Within PET-OMat-S (machine-learned potential), GaAlAs2 (No. 31) is found to have a formation energy of -0.40 eV/atom. Within DFT (PBEsol), LiZnPO4 (I-4) (remark: without LO-TO splitting) is found to have a highest zone-center phonon of 1001 cm-1. 2H-ZnS (at 6 gigapascals) was studied in r2SCAN meta-GGA, where its mean lattice thermal conductivity at 300 K equals 44.04 W/(m K), its lattice thermal conductivity across the c axis at 300 K equals 43.98 W/(m K), its lattice thermal conductivity along the c axis at 300 K equals 44.17 W/(m K) and its mean lattice thermal conductivity at 300 K with a single isotope of each element equals 51.92 W/(m K). In the lab, ZnS (cubic, F-43m) at ambient pressure shows a thermal conductivity of 0.27 W/(cm K) (300 K). In the lab, ZnS (wurtzite, P63mc) at ambient pressure shows a thermal conductivity of 27 W/(m K) (in the basal plane). In the lab, ZnS (zincblende, F-43m) at ambient pressure shows a thermal conductivity of 0.26 W/(cm K) (300 K). Within DFT (PBEsol), NbWRu6Si4 (No. 139) (remark: without LO-TO splitting) is found to have a highest zone-center phonon of 418 cm-1.